1. clean (0001) facet of Ru, reaction aniline → NHPh* + H* (by N-H scission), 1.01 nm² periodic slab, gas held at 10 Pa: transition-state theory on r2SCAN+rVV10 (remark: this method missed its lab check on sticking probabilities; with estimated vibrations) Arrhenius E_a of the reaction from the adsorbed state at 250 °C 0.76 eV, log10 of the prefactor of the reaction from the adsorbed state in s⁻¹ at 250 °C 13.3, lg(k/s⁻¹) for the reaction starting from the adsorbed state, 250 °C 5.9, log10 k_r (reverse reaction, k_r in s⁻¹) at 250 °C 4.9, log10 of the reactive sticking probability at 250 °C 0.0
2. an NbOI2-type monolayer of NbOBr2, at +4% strain along the halogen-bridged axis with the other axis held, relaxed from a polar start: PBEsol (remark: not checked against measurements) lattice constant along the metal-oxygen chain axis 3.864 Å, lattice constant along the halogen-bridged axis 7.244 Å, separation of the two outermost atomic planes 4.11 Å, metal dimerization (long minus short metal-metal distance across the halogen bridges) 1.058 Å, 2D in-plane polarization P_in 112 pC/m, Z_eff per metal atom over its polar displacement 10.2 e
3. HfNCl₃* on Hf/N-terminated HfN(100): r2SCAN+rVV10//rev-vdW-DF2 (remark: the same calculation in rev-vdW-DF2 missed its lab check) formation energy referenced to solid Hf and gas-phase HCl, NH₃ and H₂ -9.23 eV
4. (100)-oriented β-ZrF₄ surface, reaction Zr* + 4 F* + 3 SiH4(g) → Zr vacancy + ZrH3F(g) + 3 SiH3F(g) at a top Zr atom (originally bonded to 6 F), 1.54 nm² slab cell: rev-vdW-DF2//r2SCAN+rVV10 (remark: r2SCAN+rVV10 missed its lab check on which materials etch) total reaction energy per atom removed 6.26 eV
5. silicon, Au_{Si}–N_{Si}, charge 0, spin 1, about C3v symmetry, nucleus: N with 3 Si at 1.85 Å, part of the defect, 2.97 Å from the atom with the most spin: HSE06 (remark: the ground state is unsure) smallest-magnitude principal value of the ¹⁴N hyperfine tensor 0.20 MHz, nitrogen-14 hyperfine interaction tensor eigenvalue with the middle absolute value 0.20 MHz, principal ¹⁴N hyperfine coupling constant of largest magnitude -0.30 MHz, core contribution to A_iso(¹⁴N) -0.19 MHz
6. clean W(110) compared with amorphous SiO₂ with an OH density of 4.1 nm⁻², initial uptake of methoxo(methyl)bis(methylcyclopentadienyl)hafnium after the inhibitor acetic acid (100 Pa; a layer with a one-molecule gap in each cell wherever it stays), precursor pressure of 10 Pa: transition-state theory on r2SCAN+rVV10 (no better than guessing on published processes) (remark: this method missed its lab check on sticking probabilities; first steps on ideal surfaces, not a film's selectivity; one patch of a glass that a learned potential made; the reference surface relaxed to a lower form; the slab has a lower form; this approach missed its lab check on selectivity; uptake on W(110) is rough) log10(R_W(110)/R_SiO₂) for uptake at 150 °C -21.8, log10(R_W(110)/R_SiO₂) for uptake at 250 °C -18.1
7. TeBr⁺ formation from gas-phase TeOBr (e⁻ + TeOBr → TeBr⁺ + O + 2e⁻): ωB97M-V//ωB97X-D3(BJ) (remark: not checked against measurements) E_th (thermochemical, 0 K) 12.11 eV
8. non-crystalline Si₃N₄, one Ar atom: PBE0-D3(BJ) on r2SCAN+rVV10 geometries (remark: not checked against measurements; a learned potential made the glass) insertion energy at the most favorable site (from the gas phase, negative when bound, median across 5 cells) 1.06 eV